Calculated properties

| crystal | system | functional | remark | result |
|---|---|---|---|---|
| the gas-phase abstraction Zr(N(CH3)2)4 + H → Zr(CH3NCH2)(N(CH3)2)3 + H2 | - | PW6B95-D3(BJ)//ωB97X-D3(BJ) | the same calculation in ωB97M-V missed its lab check on activation energies | enthalpic barrier at 298 K from infinitely separated reactants along the doublet reaction path -1.5 kJ/mol |
| protonolysis reaction SiH₃N(CH₃)₂(g) + PH₃(g) → PH₂SiH₃(g) + HN(CH₃)₂(g) | - | PW6B95-D3(BJ)//ωB97X-D3(BJ) | the same calculation in ωB97M-V missed its lab check on activation energies | 298 K activation enthalpy for the singlet channel measured from the separated-reactant asymptote 130.7 kJ/mol |
| the gas-phase protolysis Si(CH3)4 + CH3C(O)OH → Si(CH3)3(OC(CH3)(O)) + CH4 | - | PW6B95-D3(BJ)//ωB97X-D3(BJ) | the same calculation in ωB97M-V missed its lab check on activation energies | 298 K activation enthalpy for the singlet channel measured from the separated-reactant asymptote 164.1 kJ/mol |
| formation of MoH(CH₃O)I₄ from MoI₄ and CH₃OH by gas-phase oxidative addition | - | r2SCAN-D4//ωB97X-D3(BJ) | the same calculation in ωB97M-V missed its lab check on activation energies; spin-contaminated | 298 K activation enthalpy for the singlet channel measured from the separated-reactant asymptote 153.2 kJ/mol |
| gas-phase reaction WCl5 + SiH3OH → W(OSiH3)Cl4 + HCl | second reactant: a molecular model of a lone silanol, in its smallest model; surface modeled: silica | PW6B95-D3(BJ)//ωB97X-D3(BJ) | not checked against measurements; strong spin-orbit coupling is left out | enthalpic barrier at 298 K from infinitely separated reactants along the doublet reaction path -4.5 kJ/mol |
| gas-phase oxidative addition Pt(CH3)2(cod) + Cl2 → Pt(CH3)2(cod)Cl2 | cod: 1,5-cyclooctadiene | r2SCAN-D4//ωB97X-D3(BJ) | the same calculation in ωB97M-V missed its lab check on activation energies | 298 K activation enthalpy for the singlet channel measured from the separated-reactant asymptote 52.1 kJ/mol |
| protonolysis reaction Al(CH₃)(OH)Cl(g) + H₂O(g) → Al(OH)₂Cl(g) + CH₄(g) | - | r2SCAN-D4//ωB97X-D3(BJ) | the same calculation in ωB97M-V missed its lab check on activation energies | 298 K activation enthalpy for the singlet channel measured from the separated-reactant asymptote -25.6 kJ/mol |
| the gas-phase protolysis Ti(CH3CH(CH3)O)4 + N2H4 → Ti(CH3CH(CH3)O)3(NH2NH) + CH3CH(CH3)OH | - | ωB97M-V//ωB97X-D3(BJ) | this method missed its lab check on activation energies; the saddle lies below the separated products | 298 K activation enthalpy for the singlet channel measured from the separated-reactant asymptote 29.9 kJ/mol |
| metathesis reaction SiBr₄ + Al(C₂H₅)₃ → SiBr₃CH₂CH₃ + Al(C₂H₅)₂Br in the gas phase | - | PW6B95-D3(BJ)//ωB97X-D3(BJ) | not checked against measurements | 298 K activation enthalpy for the singlet channel measured from the separated-reactant asymptote 59.4 kJ/mol |
| the gas-phase abstraction Sc(Me-amd)Cp2 + CH3 → Sc(CH3NC(CH2)NCH3)Cp2 + CH4 | Me-amd: N,N'-dimethylacetamidinate | PBE0-D3(BJ)//ωB97X-D3(BJ) | the same calculation in ωB97M-V missed its lab check on activation energies | enthalpic barrier at 298 K from infinitely separated reactants along the doublet reaction path 24.8 kJ/mol |
| protonolysis reaction Nb(NH₂)Cl₄(g) + NH₃(g) → Nb(NH₂)₂Cl₃(g) + HCl(g) | - | PBE0-D3(BJ)//ωB97X-D3(BJ) | the same calculation in ωB97M-V missed its lab check on activation energies; the saddle lies below the separated products; a lower saddle may exist | 298 K activation enthalpy for the singlet channel measured from the separated-reactant asymptote 44.7 kJ/mol |
| metathesis reaction InH₂Cl + SiH₄ → InH₃ + SiH₃Cl in the gas phase | - | ωB97M-V//ωB97X-D3(BJ) | not checked against measurements | 298 K activation enthalpy for the singlet channel measured from the separated-reactant asymptote 77.4 kJ/mol |
| protonolysis reaction SiBr₂Cl₂(g) + HCl(g) → SiBrCl₃(g) + HBr(g) | - | PW6B95-D3(BJ)//ωB97X-D3(BJ) | the same calculation in ωB97M-V missed its lab check on activation energies | 298 K activation enthalpy for the singlet channel measured from the separated-reactant asymptote 155.0 kJ/mol |
| protonolysis reaction HfH(CH₃O)₃(g) + H₂(g) → HfH₂(CH₃O)₂(g) + CH₃OH(g) | - | CCSD(T)//ωB97X-D3(BJ) | the same calculation in ωB97M-V missed its lab check on activation energies; the saddle lies below the separated products; its basis overbinds saddles with such heavy atoms, so the barrier is probably too low | 298 K activation enthalpy for the singlet channel measured from the separated-reactant asymptote 136.8 kJ/mol |
| gas-phase reaction Hf(CH3)2Cp2 + SiH(NH2)3 → HfH(CH3)2Cp + Si(NH2)3(cyclo[CHCHCHCHCH]) | second reactant: a molecular model of a hydride on nitride; surface modeled: silicon nitride | PBE0-D3(BJ)//ωB97X-D3(BJ) | not checked against measurements; the saddle lies below the separated products; another of the model's groups binds in the highest saddle, which may lie too low | 298 K activation enthalpy for the singlet channel measured from the separated-reactant asymptote 130.3 kJ/mol |
| gas-phase oxidative addition of HF to Rh(acac) to give RhH(acac)F | acac: acetylacetonate | r2SCAN-D4//ωB97X-D3(BJ) | the same calculation in ωB97M-V missed its lab check on activation energies; a ground state's spin is unsure | 298 K activation enthalpy for the singlet channel measured from the separated-reactant asymptote -59.2 kJ/mol |